## stannite-type Ag2ZnSnS4, Ag(Zn) defect, growth conditions giving the lowest defect formation energy
r²SCAN with HSE06 band edges results
remark: further charges may be stable
formation energy with Fermi level in mid gap: 0.22 eV